{"compound": "rhombohedral Al4C3", "system": "(11-20) surface plane, 5.0 Å slab", "method": "PBE+D3(BJ)", "E_vac − E_VBM [eV]": 4.5}